Computed values

Crystal & Symmetry & Case & Method & Remark & Result \\
\hline
m-HfO$_{2}$ & - & Al$_\text{Hf}$-Sn$_\text{Hf}$ associate, q = -1 & r²SCAN & such values missed their lab check & initial-state ΔBE(O 1s) vs. defect-free crystal (single atom at r = 0.7 Å from defect center) -0.32 eV; initial-state ΔBE(O 1s) vs. defect-free crystal (single atom at r = 2.2 Å from defect center) -0.40 eV; initial-state ΔBE(O 1s) vs. defect-free crystal (single atom at r = 2.3 Å from defect center) -0.44 eV; initial-state ΔBE(O 1s) vs. defect-free crystal (single atom at r = 2.4 Å from defect center) 0.17 eV; initial-state O 1s BE shift vs. the perfect crystal (avg. of 2 atoms, 2.9 Å from defect center) 0.03 eV; initial-state O 1s core-level binding-energy shift relative to the perfect crystal (single atom 3.1 Å from the defect center, lower value of the 2 inequivalent sites at that distance) -0.50 eV \\
alpha-quartz SiO2 & P3221 & C on Si's site next to a vacancy of Si, charge 0 & r²SCAN & such values missed their lab check & initial-state O 1s core-level binding-energy shift relative to the perfect crystal (single atom 1.5 Å from the defect center, lower value of the 2 inequivalent sites at that distance) 2.34 eV; initial-state O 1s core-level shift (CLS, binding-energy scale) from pristine bulk for one atom in the shell 1.5 Å from the defect center, higher in value of the shell's 2 site classes 3.52 eV; initial-state ΔBE(O 1s) vs. defect-free crystal (single atom at r = 1.7 Å from defect center) 0.10 eV; initial-state ΔBE(O 1s) vs. defect-free crystal (single atom at r = 1.8 Å from defect center) 1.23 eV; initial-state ΔBE(O 1s) vs. defect-free crystal (single atom at r = 3.2 Å from defect center) -0.03 eV; initial-state ΔBE(O 1s) vs. defect-free crystal (single atom at r = 3.3 Å from defect center) 0.24 eV \\